DFT results

When SrHfCu4Al2 in No. 187 is calculated with r2SCAN, the Hf 5d PDOS per atom integrated over occupied states is 3.4, the centre of gravity of the occupied Hf 5d states with respect to the Fermi energy is -2.67 eV, the Cu 3d PDOS per atom integrated over occupied states is 9.7, the centre of gravity of the occupied Cu 3d states with respect to the Fermi energy is -3.46 eV, the Al 3p PDOS per atom integrated over occupied states is 2.8 and the centre of gravity of the occupied Al 3p states with respect to the Fermi energy is -2.89 eV.

When Li2ScSbO in No. 123 is calculated with r2SCAN, the DOS at the Fermi level is 0.021 per eV per atom.

When NiIn3Sn in No. 12 is calculated with r2SCAN, the optical dielectric constant (real part, 633 nm) is -19 and the imaginary relative permittivity (2nk) at 633 nm is 28.

We ran HSE06 on Sm3(BO3)S3 in No. 2 (remark: 4f levels left out) and found that its calculated electronic band gap is 2.34 eV.

When SrCoIn4 in No. 63 is calculated with r2SCAN, the mean atomic volume is 24.0 Å^3/atom.

We ran r2SCAN on Sr2Zn3In4Al in P-4m2 and found that its principal EFG component Vzz at the Sr site is 2.25 ×10²¹ V/m², its asymmetry parameter η of the Sr EFG tensor is 0.24, its Sr quadrupolar coupling constant CQ (absolute value) is 16.6 MHz, its highest ν_NQR(Sr) is 2.75 MHz, its principal EFG component Vzz at the Al site is -1.52 ×10²¹ V/m² and its asymmetry parameter η of the Al EFG tensor is 0.00.

When Ca2BiAlO6 in No. 14 is calculated with r2SCAN, the Bi quadrupolar coupling constant CQ (absolute value) is 45.8 MHz, the highest ν_NQR(Bi) is 7.08 MHz, the principal EFG component Vzz at the Al site is -0.181 ×10²¹ V/m², the asymmetry parameter η of the Al EFG tensor is 0.43, the Al quadrupolar coupling constant CQ (absolute value) is 0.641 MHz and the highest ν_NQR(Al) is 0.186 MHz.

We ran r2SCAN+rVV10 shifted to the HSE06 gap on C3H6N2O in No. 88 and found that its E_onset (direct absorption, α = 1/μm) is 6.65 eV, its calculated offset of the absorption onset above the band gap is 0.09 eV, its E_onset (direct absorption, α = 10/μm) is 6.80 eV, its optical absorption coefficient for vertical transitions at a wavelength of 589 nm is 0.00 per μm and its ideal solar conversion efficiency of a 0.5 micron thick PV cell without phonon-assisted absorption is 0.0 %.

When AgGa6Al12 in No. 148 is calculated with r2SCAN, the nearest-neighbour Ga–Al distance is 2.64 Å and the nearest-neighbour Ag–Al distance is 2.76 Å.

We ran r2SCAN shifted to the HSE06 gap + SOC on Cs2TlAsF6 in No. 225 and found that its E_onset (direct absorption, α = 10/μm) is 4.04 eV, its optical absorption coefficient for vertical transitions at a wavelength of 589 nm is 0.00 per μm and its ideal solar conversion efficiency of a 0.5 micron thick PV cell without phonon-assisted absorption is 4.8 %.

We ran r2SCAN on NdNiGa4 in Cmcm and found that its nearest-neighbour Ni–Ga distance is 2.31 Å, its first-neighbor distance r(Ga–Ga) is 2.57 Å and its nearest-neighbour Nd–Ga distance is 2.96 Å.

We ran r2SCAN on AgPdAuF6 in No. 102 and found that its ΔE(VB1–VB2) is 0.00 eV.